Relaxed structures from a DFT study of these cases:
- an O vacancy with added 2 H near the interface of orthorhombic HfO2(100) on amorphous SiO2
- an O vacancy near the interface of orthorhombic HfO2(100) on amorphous SiO2

They can include metastable forms and reference structures, such as a clean host or a free molecule. Learned potentials proposed many of the starting structures, and made any amorphous part.

A periodic cell (H2Hf50O173Si37), relaxed in r2SCAN:
262
Lattice="11.2608 0 0 0.0512 11.2991 0 0 0 25.829" pbc="T T T"
O 9.626 7.983 0.004
O 11.147 10.229 0.025
O 6.687 1.076 0.139
O 2.858 6.014 0.18
O 4.917 7.635 0.22
O 9.253 1.906 0.302
O 0.318 6.764 0.335
O 7.217 8.844 0.265
O 4.837 4.137 0.418
O 2.433 10.916 0.393
Hf 2.391 1.842 0.946
Hf 9.057 4.118 0.947
Hf 1.071 4.952 0.947
Hf 3.528 9.287 1.086
Hf 11.232 8.584 1.185
Hf 4.603 5.866 1.295
Hf 6.786 10.687 1.254
Hf 10.412 0.614 1.433
Hf 5.859 2.789 1.352
Hf 8.18 7.383 1.4
O 8.738 10.7 1.745
O 4.207 1.59 1.788
O 10.851 3.677 1.83
O 6.543 6.179 1.864
O 1.832 8.421 1.889
O 0.937 1.088 2.447
O 7.655 3.319 2.413
O 2.004 3.393 2.427
O 5.304 10.053 2.408
O 9.875 7.903 2.55
O 8.849 5.587 2.559
O 4.134 7.882 2.647
O 6.451 1.011 2.718
O 3.203 5.567 2.668
O 10.981 10.191 2.669
O 5.273 3.989 3.029
O 0.706 6.1 2.95
O 7.46 8.62 3
O 3.005 10.666 3.038
O 9.75 1.61 3.116
Hf 4.585 0.508 3.608
Hf 0.248 2.837 3.606
Hf 7.015 5.099 3.634
Hf 2.397 7.297 3.609
Hf 9.221 9.659 3.706
Hf 7.901 1.808 4.01
Hf 3.401 4.058 4.014
Hf 10.248 6.276 4.006
Hf 5.611 8.558 3.97
Hf 1.246 10.829 3.981
O 3.463 1.953 4.463
O 10.263 4.211 4.492
O 5.769 6.493 4.466
O 1.217 8.732 4.5
O 8.043 11.048 4.532
O 0.49 1.282 5.013
O 7.246 3.555 5.043
O 9.502 8.071 5.037
O 5.016 10.322 5.045
O 2.705 5.805 5.11
O 1.65 3.538 5.201
O 8.402 5.808 5.172
O 10.651 10.325 5.242
O 6.124 1.294 5.296
O 3.898 8.055 5.252
O 4.621 4.242 5.725
O 0.129 6.493 5.747
O 6.877 8.794 5.696
O 2.42 11.026 5.738
O 9.089 2.005 5.758
Hf 2.283 1.793 6.262
Hf 9.039 4.071 6.26
Hf 4.516 6.324 6.27
Hf 0.045 8.589 6.261
Hf 6.803 10.86 6.28
Hf 10.285 0.606 6.588
Hf 1.337 5.105 6.647
Hf 8.057 7.399 6.566
Hf 3.617 9.635 6.63
Hf 5.811 2.861 6.654
O 10.889 3.927 7.097
O 6.354 6.21 7.092
O 1.879 8.499 7.139
O 4.1 1.698 7.194
O 8.618 10.724 7.158
O 0.811 1.116 7.568
O 9.823 7.92 7.619
O 7.579 3.426 7.693
O 3.109 5.647 7.676
O 8.697 5.655 7.748
O 5.396 10.198 7.702
O 10.976 10.147 7.803
O 6.507 1.15 7.937
O 1.977 3.36 7.885
O 4.226 7.957 7.866
O 7.479 8.483 8.349
O 9.728 1.63 8.39
O 5.194 3.919 8.418
O 0.725 6.194 8.418
O 3.065 10.779 8.39
Hf 0.141 2.847 8.879
Hf 6.867 5.208 8.883
Hf 2.47 7.389 8.9
Hf 9.168 9.666 8.873
Hf 4.739 0.641 8.957
Hf 10.088 6.307 9.125
Hf 1.2 10.812 9.09
Hf 7.927 1.975 9.324
Hf 3.374 4.022 9.336
Hf 5.662 8.661 9.302
O 9.968 4.1 9.55
O 5.581 6.586 9.644
O 1.23 8.778 9.655
O 8.219 11.228 9.937
O 3.482 1.939 9.981
O 0.613 1.228 10.088
O 2.717 5.785 10.222
O 9.756 8.098 10.228
O 8.23 6.026 10.275
O 10.633 10.386 10.321
O 7.253 3.731 10.395
O 5.044 10.421 10.355
O 6.154 1.453 10.546
O 1.496 3.546 10.57
O 3.793 8.188 10.569
O 7.052 8.945 10.893
O 4.61 4.29 11.042
O 10.603 5.844 11.075
O 2.121 10.782 11.119
O 9.079 2.205 11.158
Hf 9.085 4.336 11.431
Hf 4.417 6.387 11.432
H 1.142 7.148 11.399
Hf 0.236 8.838 11.434
Hf 2.134 1.559 11.477
Hf 6.792 10.943 11.612
Hf 9.951 0.46 11.652
Hf 1.09 5.298 11.825
Hf 8.303 7.526 11.789
Hf 5.928 3.071 12.029
O 6.351 6.379 12.097
Hf 3.533 9.673 12.224
H 1.928 8.575 12.326
O 0.294 1.442 12.614
O 10.752 3.899 12.602
O 8.489 11.022 12.588
O 3.535 0.787 12.816
O 2.967 5.877 12.792
O 10.002 8.167 12.817
O 11.024 10.327 12.927
O 6.149 1.292 13.049
O 8.733 5.838 12.965
O 4.632 7.808 13.095
O 5.34 10.342 13.12
O 1.903 3.218 13.21
O 7.427 3.83 13.195
Si 0.288 2.816 13.44
O 4.512 3.317 13.521
Si 6.115 7.272 13.492
O 7.348 8.271 13.459
Si 4.885 0.523 13.728
O 0.775 5.856 13.773
Si 10.387 9.252 13.99
Si 7.77 5.17 14.105
O 2.81 9.812 14.1
Si 3.155 3.458 14.333
Si 2.277 6.09 14.288
O 6.453 6.06 14.569
O 0.424 8.691 14.757
O 11.083 2.633 14.925
O 2.88 4.834 15.116
Si 1.994 8.895 15.126
O 9.268 9.567 15.112
O 2.611 7.395 15.152
O 4.814 0.709 15.348
O 2.844 2.295 15.425
O 8.653 4.973 15.445
O 0.431 0.247 15.993
Si 11.065 1.704 16.238
Si 4.108 1.83 16.319
O 9.552 7.307 16.395
O 5.015 3.185 16.484
O 9.502 1.503 16.613
Si 9.269 8.893 16.606
O 1.923 9.49 16.648
Si 9.402 5.725 16.675
O 10.781 4.929 16.997
Si 0.677 10.395 17.139
O 7.469 3.07 17.22
O 0.564 2.556 17.384
O 7.849 9.116 17.413
O 10.536 9.579 17.378
Si 6.022 3.6 17.682
O 3.695 1.381 17.826
Si 8.639 2.152 17.815
Si 11.032 3.768 18.116
O 6.099 5.171 18.094
O 8.639 5.563 18.077
O 1.036 11.188 18.506
O 7.943 0.97 18.658
O 9.661 3.078 18.679
Si 7.101 8.893 18.87
O 5.553 2.773 18.989
Si 7.34 5.797 18.971
O 5.48 9.039 19.142
Si 4.261 1.855 19.292
O 0.637 4.319 19.333
O 7.325 7.363 19.29
O 1.254 6.893 19.677
O 10.013 0.004 19.872
Si 8.427 0.096 19.925
O 7.807 9.931 19.892
Si 0.343 10.917 19.942
O 4.737 0.551 20.094
O 0.487 9.34 20.162
O 3.29 2.659 20.335
O 3.068 8.731 20.348
O 7.464 5.039 20.385
Si 1.145 5.425 20.358
Si 1.544 8.217 20.573
Si 4.68 8.774 20.555
O 2.619 5.089 20.898
O 0.951 0.474 21.125
O 5.074 4.352 21.161
O 8.038 0.882 21.26
O 5.16 7.42 21.311
Si 3.564 3.895 21.389
Si 4.691 0.178 21.674
Si 6.574 4.609 21.66
O 0.172 5.503 21.655
O 5.056 9.905 21.658
O 1.141 7.889 22.112
O 7.218 3.254 22.235
O 3.258 0.45 22.31
Si 7.252 1.659 22.402
Si 1.688 0.674 22.533
O 5.761 1.05 22.511
O 6.481 5.764 22.798
Si 0.461 6.59 22.828
Si 5.438 7.009 22.86
O 3.387 3.658 22.991
O 1.394 2.149 23.133
O 4.062 6.669 23.625
O 1.248 10.89 23.646
O 10.355 6.77 23.664
O 6.141 8.21 23.719
O 8.088 1.403 23.768
O 1.599 6.153 23.874
Si 2.521 2.852 24.108
Si 2.806 6.935 24.649
O 3.314 1.734 24.944
O 2.628 8.467 25.139
Si 10.129 6.434 25.25
Si 5.845 8.671 25.223
Si 1.138 11.069 25.232
Si 7.888 1.921 25.258
O 1.875 3.579 25.469
O 10.62 4.781 25.496
O 7.394 3.421 25.609
O 5.171 10.096 25.612
O 0.577 1.238 25.751
O 8.581 5.89 25.791

A periodic cell (H2Hf50O173Si37), relaxed in r2SCAN:
262
Lattice="11.2608 0 0 0.0512 11.2991 0 0 0 25.829" pbc="T T T"
O 11.151 10.233 0.028
O 6.698 1.079 0.118
O 2.851 6.016 0.192
O 4.915 7.646 0.213
O 7.223 8.841 0.249
O 9.267 1.902 0.279
O 0.315 6.759 0.328
O 4.858 4.149 0.4
O 2.442 10.921 0.378
Hf 2.403 1.846 0.929
Hf 9.066 4.112 0.93
Hf 1.072 4.947 0.933
Hf 3.539 9.3 1.081
Hf 11.248 8.581 1.172
Hf 6.806 10.691 1.229
Hf 5.877 2.793 1.328
Hf 4.617 5.874 1.282
Hf 10.422 0.618 1.421
Hf 8.194 7.389 1.389
O 8.756 10.702 1.726
O 4.227 1.596 1.755
O 10.856 3.68 1.822
O 6.553 6.194 1.861
O 1.843 8.425 1.889
O 0.952 1.093 2.431
O 7.673 3.321 2.394
O 2.018 3.406 2.408
O 5.319 10.052 2.369
O 9.896 7.901 2.538
O 8.861 5.589 2.557
O 4.148 7.889 2.636
O 6.47 1.013 2.699
O 3.242 5.574 2.675
O 10.994 10.194 2.667
O 0.73 6.098 2.938
O 5.3 3.987 3.015
O 7.486 8.636 2.978
O 3.021 10.672 2.995
O 9.768 1.62 3.1
Hf 4.597 0.516 3.575
Hf 0.27 2.843 3.591
Hf 7.039 5.1 3.62
Hf 2.417 7.299 3.602
Hf 9.244 9.66 3.697
Hf 5.639 8.564 3.937
Hf 7.923 1.813 3.992
Hf 3.428 4.06 4.004
Hf 10.274 6.278 3.996
Hf 1.266 10.839 3.958
O 3.481 1.966 4.422
O 10.299 4.217 4.497
O 5.809 6.5 4.461
O 1.257 8.749 4.503
O 8.08 11.061 4.505
O 0.506 1.288 4.99
O 7.278 3.562 5.032
O 9.538 8.079 5.027
O 5.053 10.32 4.976
O 2.736 5.81 5.112
O 1.669 3.544 5.194
O 8.437 5.811 5.184
O 3.927 8.052 5.227
O 6.16 1.301 5.279
O 10.687 10.337 5.262
O 9.126 2.021 5.746
O 4.665 4.258 5.702
O 0.172 6.513 5.716
O 6.93 8.796 5.659
O 2.467 11.055 5.677
Hf 2.295 1.8 6.242
Hf 4.572 6.328 6.242
Hf 6.839 10.862 6.247
Hf 9.07 4.075 6.262
Hf 0.074 8.601 6.258
Hf 10.316 0.631 6.595
Hf 5.855 2.875 6.629
Hf 1.367 5.121 6.635
Hf 8.099 7.414 6.56
Hf 3.639 9.655 6.567
O 4.125 1.75 7.125
O 10.897 3.979 7.144
O 6.404 6.231 7.098
O 1.902 8.539 7.15
O 8.652 10.771 7.143
O 0.829 1.139 7.544
O 9.874 7.922 7.608
O 5.394 10.203 7.568
O 7.621 3.433 7.693
O 3.159 5.652 7.671
O 8.742 5.665 7.796
O 4.268 7.949 7.818
O 6.508 1.167 7.923
O 1.994 3.391 7.883
O 10.997 10.178 7.869
O 0.779 6.258 8.343
O 7.527 8.541 8.309
O 3.062 10.813 8.291
O 9.742 1.74 8.411
O 5.257 3.961 8.391
Hf 2.533 7.4 8.839
Hf 4.716 0.668 8.887
Hf 0.186 2.879 8.9
Hf 6.929 5.203 8.886
Hf 9.193 9.732 8.891
Hf 10.157 6.368 9.125
Hf 1.253 10.809 9.148
Hf 5.709 8.665 9.217
Hf 7.91 1.925 9.338
Hf 3.438 4.061 9.294
O 5.657 6.57 9.659
O 1.312 8.758 9.741
O 10.237 4.303 9.782
O 3.553 2.035 9.881
O 8.206 11.221 9.879
O 0.675 1.238 10.031
O 5.187 10.427 10.094
O 2.735 5.838 10.242
O 9.612 8.125 10.181
O 7.28 3.721 10.389
O 8.379 5.984 10.376
O 3.856 8.185 10.526
O 10.705 10.334 10.507
O 6.129 1.479 10.573
O 1.6 3.567 10.557
O 6.963 8.904 10.899
O 2.535 10.97 10.94
O 4.637 4.3 11.041
O 11.244 6.464 10.996
O 9.086 2.204 11.186
Hf 2.215 1.627 11.417
Hf 4.469 6.399 11.425
Hf 0.144 8.487 11.374
Hf 9.02 4.291 11.482
Hf 6.611 10.938 11.583
Hf 9.914 0.416 11.793
Hf 1.291 5.242 11.834
Hf 8.216 7.611 11.824
Hf 5.906 3.071 12.095
O 6.383 6.379 12.136
H 1.894 7.828 12.104
Hf 3.186 9.465 12.197
H 1.235 9.698 12.308
O 0.384 1.558 12.476
O 10.822 4.013 12.503
O 8.303 10.991 12.481
O 3.046 5.799 12.837
O 9.861 8.531 12.781
O 4.977 10.415 12.902
O 3.408 1.175 12.971
O 8.806 5.889 12.979
O 6.038 1.266 13.084
O 4.59 7.74 13.138
O 1.915 3.384 13.227
O 7.489 3.863 13.182
Si 0.325 2.883 13.363
Si 6.081 7.254 13.543
O 7.256 8.317 13.499
O 10.605 10.923 13.514
O 4.587 3.489 13.598
Si 4.703 0.548 13.705
O 0.809 5.92 13.722
Si 7.833 5.206 14.12
Si 10.216 9.496 14.091
O 2.692 9.773 14.105
Si 2.283 6.111 14.315
Si 3.185 3.528 14.361
O 6.497 6.055 14.6
O 0.281 8.778 14.699
O 11.053 2.637 14.818
Si 1.837 8.909 15.147
O 2.879 4.886 15.184
O 2.501 7.43 15.181
O 9.067 9.511 15.224
O 4.707 0.649 15.342
O 2.839 2.361 15.437
O 8.695 4.989 15.465
O 0.429 0.266 16.01
Si 11.047 1.726 16.15
Si 4.071 1.807 16.323
O 9.484 1.539 16.527
O 5.028 3.127 16.508
O 9.563 7.304 16.513
Si 9.4 5.721 16.739
Si 9.192 8.873 16.698
O 1.792 9.467 16.679
O 10.78 4.937 17.054
Si 0.592 10.431 17.172
O 0.558 2.574 17.294
O 7.473 3.052 17.251
O 10.44 9.641 17.422
O 7.775 9.051 17.504
Si 6.018 3.549 17.716
O 3.657 1.358 17.833
Si 8.65 2.108 17.785
Si 11.038 3.728 18.113
O 8.605 5.525 18.117
O 6.075 5.117 18.152
O 0.954 11.224 18.535
O 7.989 0.875 18.586
O 9.68 3.006 18.671
O 5.556 2.696 19.009
Si 7.316 5.75 19.026
Si 7.045 8.84 18.953
O 5.424 8.985 19.177
Si 4.237 1.811 19.299
O 0.64 4.238 19.352
O 7.284 7.311 19.382
O 1.182 6.842 19.667
Si 8.381 0.068 19.926
O 7.729 9.915 19.956
Si 0.298 10.892 19.973
O 10.012 11.237 19.989
O 4.696 0.503 20.108
O 0.462 9.31 20.134
O 3.278 2.639 20.334
O 3.017 8.668 20.337
O 7.473 4.975 20.43
Si 1.124 5.374 20.357
Si 1.491 8.169 20.552
Si 4.617 8.723 20.579
O 2.615 5.082 20.877
O 0.934 0.448 21.137
O 5.063 4.344 21.148
O 7.956 0.952 21.186
O 5.111 7.376 21.331
Si 3.553 3.885 21.373
Si 4.656 0.138 21.689
Si 6.549 4.583 21.693
O 0.171 5.442 21.671
O 4.972 9.857 21.685
O 1.096 7.855 22.095
O 3.237 0.457 22.328
O 7.143 3.232 22.32
Si 7.213 1.635 22.409
Si 1.667 0.669 22.538
O 5.745 0.978 22.535
O 6.458 5.745 22.82
Si 0.444 6.553 22.824
Si 5.417 6.988 22.875
O 3.372 3.656 22.975
O 1.373 2.146 23.133
O 1.231 10.878 23.645
O 8.095 1.36 23.747
O 4.048 6.656 23.652
O 10.337 6.747 23.652
O 6.136 8.197 23.71
O 1.585 6.147 23.881
Si 2.512 2.849 24.092
Si 2.787 6.935 24.659
O 3.314 1.737 24.926
O 2.609 8.467 25.143
Si 7.904 1.911 25.23
Si 10.127 6.43 25.241
Si 5.846 8.674 25.209
Si 1.14 11.069 25.228
O 1.877 3.579 25.456
O 10.622 4.775 25.482
O 7.413 3.415 25.58
O 5.178 10.101 25.587
O 0.584 1.241 25.741
O 8.583 5.888 25.789
O 9.633 7.984 25.819

A periodic cell (H2Hf50O173Si37), relaxed in r2SCAN:
262
Lattice="11.2608 0 0 0.0512 11.2991 0 0 0 25.829" pbc="T T T"
O 11.146 10.241 0.012
O 6.683 1.087 0.114
O 2.84 6.029 0.207
O 4.906 7.654 0.223
O 9.254 1.91 0.285
O 0.3 6.766 0.335
O 7.211 8.851 0.255
O 4.844 4.157 0.402
O 2.432 10.931 0.387
Hf 2.393 1.855 0.931
Hf 9.053 4.121 0.927
Hf 1.059 4.955 0.931
Hf 3.527 9.309 1.093
Hf 11.238 8.595 1.167
Hf 6.792 10.702 1.231
Hf 5.865 2.801 1.327
Hf 4.608 5.88 1.289
Hf 10.415 0.624 1.416
Hf 8.183 7.397 1.393
O 8.745 10.708 1.721
O 4.213 1.606 1.764
O 10.842 3.686 1.822
O 6.545 6.195 1.861
O 1.831 8.43 1.889
O 0.942 1.103 2.435
O 7.661 3.33 2.394
O 2.004 3.416 2.408
O 5.315 10.064 2.387
O 9.886 7.912 2.538
O 8.851 5.596 2.557
O 4.136 7.898 2.642
O 10.986 10.203 2.65
O 6.458 1.029 2.686
O 3.234 5.581 2.683
O 0.718 6.099 2.94
O 5.287 3.991 3.018
O 7.472 8.629 2.986
O 3.014 10.674 3.005
O 9.757 1.621 3.101
Hf 4.594 0.528 3.581
Hf 0.256 2.851 3.59
Hf 7.026 5.106 3.623
Hf 2.403 7.303 3.604
Hf 9.23 9.672 3.688
Hf 5.624 8.568 3.948
Hf 7.908 1.821 3.985
Hf 3.411 4.065 4.006
Hf 10.259 6.287 3.995
Hf 1.254 10.844 3.954
O 3.453 1.962 4.428
O 10.287 4.22 4.501
O 5.794 6.503 4.463
O 1.233 8.754 4.49
O 8.036 11.063 4.482
O 0.492 1.297 5.002
O 7.26 3.568 5.037
O 9.515 8.088 5.026
O 5.025 10.328 5.001
O 2.713 5.815 5.112
O 6.122 1.313 5.25
O 1.653 3.546 5.197
O 8.426 5.812 5.184
O 3.914 8.054 5.231
O 10.662 10.351 5.219
O 9.1 2.022 5.743
O 4.636 4.257 5.703
O 0.143 6.512 5.72
O 6.898 8.799 5.671
O 2.432 11.049 5.696
Hf 2.286 1.803 6.245
Hf 4.549 6.326 6.248
Hf 0.05 8.614 6.242
Hf 6.806 10.878 6.235
Hf 9.061 4.078 6.264
Hf 10.315 0.637 6.568
Hf 5.846 2.883 6.626
Hf 1.339 5.121 6.633
Hf 8.074 7.408 6.559
Hf 3.616 9.648 6.582
O 4.104 1.75 7.137
O 6.392 6.198 7.092
O 1.891 8.513 7.112
O 8.643 10.767 7.071
O 10.875 3.952 7.16
O 0.82 1.15 7.576
O 9.848 7.938 7.61
O 5.386 10.207 7.621
O 7.621 3.431 7.705
O 3.133 5.644 7.659
O 8.746 5.668 7.81
O 4.24 7.945 7.829
O 10.996 10.186 7.782
O 6.478 1.192 7.863
O 1.966 3.389 7.888
O 0.749 6.254 8.338
O 7.481 8.495 8.306
O 3.04 10.804 8.309
O 9.73 1.707 8.412
O 5.254 3.959 8.394
Hf 2.479 7.403 8.838
Hf 9.136 9.747 8.822
Hf 4.722 0.648 8.886
Hf 0.175 2.868 8.927
Hf 6.938 5.197 8.886
Hf 1.204 10.844 9.106
Hf 10.146 6.408 9.155
Hf 5.678 8.662 9.233
Hf 7.903 1.883 9.316
Hf 3.421 4.044 9.272
O 5.653 6.565 9.646
O 1.244 8.8 9.659
O 7.916 11.142 9.659
O 3.513 1.989 9.845
O 10.3 4.345 9.829
O 0.633 1.233 10.116
O 2.719 5.811 10.2
O 9.555 8.16 10.186
O 5.026 10.401 10.221
O 10.541 10.414 10.303
O 7.3 3.697 10.403
O 8.393 5.966 10.392
O 6.087 1.488 10.544
O 3.807 8.144 10.517
O 1.607 3.538 10.565
O 6.878 8.861 10.916
O 4.617 4.278 11.03
O 0.035 6.604 11.007
O 2.41 10.901 11.016
O 9.143 2.133 11.149
Hf 0.055 8.711 11.307
Hf 2.253 1.615 11.434
Hf 4.472 6.368 11.394
Hf 9.03 4.252 11.491
Hf 6.674 10.948 11.516
Hf 1.222 5.247 11.778
Hf 8.225 7.628 11.837
Hf 10.127 0.412 11.891
Hf 5.933 3.087 12.085
O 6.378 6.332 12.137
Hf 3.478 9.558 12.117
H 1.824 8.369 12.156
O 8.431 10.862 12.176
H 0.395 10.272 12.309
O 10.842 3.957 12.501
O 0.528 1.537 12.642
O 2.933 5.957 12.726
O 9.824 8.656 12.784
O 3.616 1.222 12.859
O 8.835 5.9 12.972
O 5.157 10.436 13.007
O 6.206 1.303 13.082
O 4.621 7.758 13.097
O 1.987 3.447 13.222
O 7.536 3.867 13.185
Si 0.411 2.925 13.429
Si 6.093 7.225 13.531
O 7.26 8.294 13.498
O 4.655 3.583 13.604
Si 4.862 0.613 13.711
O 0.749 5.904 13.697
O 10.212 11.211 13.83
O 2.689 9.916 13.918
Si 7.873 5.217 14.126
Si 10.114 9.642 14.115
Si 2.221 6.208 14.234
Si 3.246 3.647 14.35
O 6.519 6.043 14.601
O 0.269 9.014 14.62
O 11.141 2.758 14.895
O 2.445 7.569 15.018
Si 1.84 9.071 14.991
O 2.932 5.039 15.104
O 4.782 0.767 15.335
O 9.004 9.417 15.267
O 2.9 2.475 15.42
O 8.731 5.029 15.48
O 0.495 0.346 16.018
Si 11.079 1.782 16.181
Si 4.119 1.91 16.318
O 9.512 1.599 16.541
O 5.06 3.233 16.532
O 1.885 9.567 16.549
O 9.69 7.297 16.581
Si 9.264 8.852 16.743
Si 9.445 5.724 16.773
O 10.801 4.909 17.097
Si 0.677 10.47 17.13
O 7.499 3.103 17.277
O 0.585 2.566 17.374
O 10.531 9.668 17.378
O 7.875 9.017 17.598
O 3.684 1.43 17.809
Si 8.665 2.138 17.802
Si 6.053 3.611 17.754
O 8.631 5.559 18.146
Si 11.053 3.719 18.175
O 6.11 5.17 18.218
O 1.059 11.188 18.532
O 7.988 0.897 18.581
O 9.686 3.012 18.724
O 5.584 2.726 19.023
Si 7.106 8.844 19.026
Si 7.367 5.778 19.089
O 5.475 8.966 19.195
Si 4.255 1.847 19.291
O 0.657 4.23 19.409
O 7.356 7.328 19.503
O 1.186 6.843 19.679
Si 8.422 0.105 19.921
Si 0.338 10.893 19.946
O 10.055 11.264 19.898
O 7.747 9.964 20.01
O 4.688 0.515 20.077
O 0.462 9.311 20.148
O 3.301 2.67 20.333
O 3.027 8.666 20.312
Si 1.14 5.385 20.389
O 7.518 4.966 20.473
Si 1.501 8.175 20.555
Si 4.626 8.719 20.575
O 2.635 5.107 20.906
O 0.949 0.448 21.129
O 8.053 1.014 21.186
O 5.087 4.36 21.167
O 5.101 7.375 21.346
Si 3.576 3.905 21.386
Si 4.667 0.148 21.659
Si 6.571 4.592 21.725
O 0.18 5.455 21.695
O 4.964 9.865 21.67
O 1.121 7.864 22.103
O 3.26 0.49 22.318
Si 7.25 1.643 22.402
O 7.151 3.241 22.364
Si 1.685 0.681 22.528
O 5.789 0.967 22.48
O 6.468 5.763 22.844
Si 0.45 6.574 22.838
Si 5.414 6.995 22.89
O 3.389 3.663 22.985
O 1.383 2.156 23.124
O 1.255 10.892 23.641
O 4.049 6.654 23.67
O 10.338 6.772 23.658
O 6.12 8.217 23.716
O 8.101 1.349 23.756
O 1.582 6.159 23.899
Si 2.515 2.858 24.094
Si 2.786 6.945 24.672
O 3.311 1.744 24.932
O 2.606 8.479 25.149
Si 7.894 1.916 25.231
Si 10.116 6.442 25.243
Si 5.834 8.684 25.219
Si 1.14 11.079 25.223
O 1.872 3.588 25.454
O 10.61 4.784 25.48
O 7.403 3.421 25.578
O 5.166 10.111 25.602
O 0.577 1.249 25.738
O 8.573 5.898 25.788
O 9.62 7.995 25.821
